{"compound": "TiN (100) (bare starting surface, added oxygen coverage 22.4 nm⁻²)", "system": "recoil ejection of Ti from the surface, one trajectory with 14.77 eV imparted along the outward normal to Ti lying 2.15 Å below the uppermost atom and held to the surface by 5 Ti-O bonds, 0.71 nm² surface cell at 0 K", "method": "r²SCAN molecular dynamics", "surface-normal KE of Ti (t = 68 fs) [eV]": 2.26, "surface-normal KE of Ti (t = 87.58 fs) [eV]": 1.56, "surface-normal KE of Ti (t = 108.37 fs) [eV]": 1.24, "surface-normal KE of Ti (t = 130.83 fs) [eV]": 1.11}